DFT results

| crystal | symmetry | system | functional | result | measured |
|---|---|---|---|---|---|
| Be$_{12}$Pt | I4/mmm | $\mathrm{C_{i}}^{0}$ center, supercell of 52 atoms | GGA-PBE | density of states N(E) averaged over approximately E$_F$ ± 0.4 eV 0.168 states/eV per atom | - |
| CoNiSi4 | P-1 | neutral Ni-on-Si antisite (next to 1 Co and 3 Ni), 36-atom cell | GGA-PBEsol | avg. 1NN radial relaxation around the defect (+ outward, − inward) 0.098 Å; maximum atomic displacement in the host lattice 0.111 Å | - |
| rock-salt NbC | Fm-3m | (001) surface, 13.3 Å film | GGA-PBEsol | vacuum work function 3.8 eV | NbC (Fm-3m): work function = 3.8 eV |
| TiV$_3$O$_8$ | P2/m | - | GGA-PBE | density of states N(E) averaged over approximately E$_F$ ± 0.4 eV 0.449 states/eV per atom; spin polarization near E$_F$ 86.07 %; maximum spin magnetic moment on a single atom 1.001 μB | - |
| SnBiSbTe$_4$ | R$\bar{3}$m | nanosheet, 1 ML | r²SCAN+rVV10 | formation energy per atom -0.2 eV per atom | - |
| TaCrN$_2$ | P$\bar{6}$ | - | GGA-PBE | net magnetization 0.3 μ_B/atom | - |
| SnPb$_2$Si | P3m1 | - | LDA | density of states N(E) averaged over approximately E$_F$ ± 0.4 eV 0.232 states/eV per atom; enthalpy of mixing ΔH$_{mix}$ from the P3m1 end members SnSi$_3$ and SnPb$_3$ 128.9 meV atom⁻¹ | - |
| Li$_2$ZnSi$_3$ | P3m1 | - | GGA-PBE | mean atomic volume 16 Å³ per atom | - |